First-principles data

Cs2WOBrCl4 in I4mm was studied in r²SCAN, where its mixing enthalpy with respect to I4mm Cs₂WOBr₅ and I4mm Cs₂WOCl₅ equals 4.551 meV/atom.